Calculated properties

compound, space group, system, theory, remark, result
monoclinic HfO2, P21/c, "W on Hf's site next to a vacancy of O, charge +1, spin 1/2, on the O site with 4 Hf at a mean 2.20 Å, about C1 symmetry, nucleus: Hf with 6 O at 2.04 to 2.20 Å, 3.4 Å from the atom with the most spin", r2SCAN on HSE06 geometries, hardly checked against measurements for such a metal; the isotropic part lacks core polarization, isotropic ¹⁷⁷Hf hyperfine coupling a -20.9 MHz; axial ¹⁷⁷Hf hyperfine coupling b (A∥ = a + 2b) -1.47 MHz
the reaction AlH2(dmap)* → AlH2* + dmap* on Al/Cu-terminated η2-CuAl(001) (axes b < c < a), -, dmap: 1-dimethylamino-2-propoxide, RPBE//rev-vdW-DF2, -, activation barrier from the adsorbed reactant 1.72 eV; energy of the transition state relative to the gas-phase reactant 0.28 eV
ferroelectric o-phase (Pca21) ZrO2 (001) layer between two grounded B-terminated TiB2 (0001) contacts, -, "8 cation layers thick, AlB2-type TiB2 strained to match the film, abrupt interfaces, single domain, polarization referenced to cubic fluorite", LDA on r2SCAN+rVV10 geometries, the same calculation in r2SCAN+rVV10 missed its lab check; includes any change in the interface's bonding, change in the electron barrier on polarization switching (pointing away from the electrode minus toward it) -0.62 eV
interstitial H atom in the vicinity of the a-Al2O3/a-SiO2 interface, -, "on the a-SiO2 side, 4.7 Å from interface 1, bonds: 1 O at charge +1, 1 Si at charge -1", HSE06, "one site in one model; a metastable level; the H stays a proton, with its electrons on the stack's own atoms; not converged with the cell's size; this method missed its lab check", transition level above valence band of amorphous Al2O3 (0/-1) 3.55 eV; transition level below conduction band of amorphous Al2O3 (0/-1) 1.89 eV; transition level above valence band of amorphous SiO2 (0/-1) 4.06 eV; transition level below conduction band of amorphous SiO2 (0/-1) 3.41 eV
amorphous Al2O3 with 7.2 OH per nm², -, "band of the bend of OH bonded to three Al (the higher in wavenumber of 2 such; one mode per cell) at the reacting site before the step O-H* + HfCl4 → O-HfCl3* + HCl, 1.1 nm² cell", PBEsol, "not checked against measurements; one small patch, and a learned potential made the glass; other bonds also changed, which the equation doesn't show", "infrared intensity (per cell, field normal to the surface) 0.4 km/mol"
the reaction CH3C(CH3)OH* → CH3C(CH2)OH* + H* on W(110), -, -, rev-vdW-DF2, -, C-H distance in the transition state (breaking bond) 1.50 Å; magnitude of the transition state's imaginary frequency (rigid slab) 909 cm-1; net Bader charge on the adsorbate in the transition state -0.56 e; zero-point correction to the forward barrier -0.15 eV
non-crystalline In–Ga–Zn oxide with [In]:[Ga]:[Zn] = 1:4:1, -, "Zn atom (bonded to 4 O; 3.87 Å from the defect) at an O vacancy (charge 0; the missing O was bonded to 1 In and 2 Ga; nearest metals In at 1.2 Å, Ga at 1.6 Å, Ga at 3.2 Å, Ga at 3.3 Å and Ga at 3.4 Å)", HSE06 on r2SCAN geometries, such values missed their lab check; a learned potential made the glass; includes a lasting rearrangement of the glass, quadrupole coupling C_Q of ⁶⁷Zn 28.5 MHz
HfO2/SiO2 on strained Si0.75Ge0.25(001) with the in-plane lattice constant of Si, -, Si atom (bonded to 1 H at 1.46 Å and 3 O at 1.63 Å; bonded to the added H; 2.1 Å into the amorphous SiO2 from the Si0.75Ge0.25/SiO2 interface at the channel's lower face) at interstitial H (charge -1; 2.0 Å into the amorphous SiO2 from the Si0.75Ge0.25/SiO2 interface at the channel's lower face) in a stack, PBEsol ΔSCF on HSE06 geometries, atoms' shifts narrowly missed their lab check; one small model of the interface; the alloy is an ordered stand-in; atoms move off their sites; the frozen core made Si's shifts 12% too large in test molecules; includes this model's interface dipole, core-level Si 2p binding-energy shift (relative to the mean line inside the Si0.75Ge0.25 without the defect) 2.87 eV; initial-state part of the Si 2p shift (relative to the mean line inside the Si0.75Ge0.25 without the defect) 0.94 eV; final-state (screening) part of the Si 2p shift (relative to the mean line inside the Si0.75Ge0.25 without the defect) 1.93 eV
the gas-phase reaction Hf(CH3O)(MeCp)2(CH3) + cyclo[CH2SiH2CH2SiH2] → Hf(CH2SiH2CH2SiH2(cyclo[CHCHCHCHC(CH3)]))(CH3O)(MeCp)(CH3), -, second reactant: a molecular model of a carbosilane ring of two Si; surface modeled: a low-k organosilicate, r2SCAN-D4//ωB97X-D3(BJ), "not checked against measurements; another of the model's groups binds in the highest saddle, which may lie too low", "activation enthalpy at 298 K (from separated reactants, singlet path) 192.5 kJ/mol"
(10-10) face of AlN whose topmost Al atoms each carry one OH and whose topmost N atoms each carry one H, -, "band of the antisymmetric deformation of CH3 bonded to N (12 modes per cell) at the reacting site after the step O-H* + Hf(NMe2)4 → O-Hf(NMe2)3* + HNMe2, 0.9 nm² surface cell", rev-vdW-DF2, not checked against measurements; the product may have lower forms, "infrared intensity (per cell, field normal to the surface) 11 km/mol"
a-InGaZnO4 at a low density of 5.24 g/cm³, -, "O atom (bonded to 2 In and 1 Ga; 1.76 Å from the defect) at interstitial H (charge +1; as a hydroxyl; nearest metals Zn at 2.4 Å, Zn at 2.4 Å, Zn at 2.7 Å, In at 2.8 Å and Ga at 2.9 Å)", LAK on r2SCAN geometries, such values missed their lab check; a learned potential made the glass; includes a lasting rearrangement of the glass, quadrupole coupling C_Q of ¹⁷O -3.02 MHz
Co(tmeda)Cl2* + Al* → Co(tmeda)Cl* + AlCl* on the Co(0001) surface, -, tmeda: tetramethylethylenediamine, RPBE//rev-vdW-DF2, "a bond is so stretched that an adsorbate may be little more than its pieces; only an estimate, as no saddle converged", activation barrier from the separately adsorbed reactants 0.04 eV
an O vacancy near the interface of amorphous Al2O3 on amorphous InGaZnO4, -, 0.4 Å into the amorphous Al2O3 from interface 2, HISS, one site in one model; a metastable level in HSE06; includes a wider rearrangement of the stack; the same calculation in HSE06 missed its lab check, transition level above valence band of amorphous InGaZnO4 (+1/0) 2.84 eV
interstitial H in amorphous Sn-Zn oxide (Sn:Zn = 1:1), -, -, HSE06 (relaxed in HSE06) + transition-state theory with r2SCAN prefactors, "a learned potential made the glass; the activation energy is too high, to judge by measurements on In-Ga-Zn oxides", "standard deviation over samples of the activation energy of the defect's diffusivity (charge +1, 100 to 400 °C) 0.13 eV"
a bilayer of MoSSe (S-Mo-Se from the bottom) on MoSSe (Se-Mo-S from the bottom) in AbA BcB stacking, -, "at -2% biaxial strain, sites lettered from the bottom, anions in capitals", optB86b-vdW, not checked against measurements, electrostatic potential step (vacuum above minus below) -66.2 mV; interlayer shear mode of rigid layers 19.6 cm-1; interlayer breathing mode of rigid layers 32.4 cm-1; splitting of the top two valence bands at K 68 meV; mean electrostatic potential at the upper layer's atoms minus the lower's -64.2 mV
Co substituting for Al at the coincidence interface of NiAl(110) with Si-terminated 3C-SiC(111), -, "one solute atom per 1.16 nm², matched at 10:14 surface cells, rotated by 10.9°, SiC strained by 1.4% and -0.6%", PBEsol, "the same calculation in r2SCAN missed its lab check; an idealized interface, with no sites tried inside the SiC", Rice-Wang change in the work of separation per solute atom (negative if embrittling) (solute on the NiAl fracture surface) 0.25 eV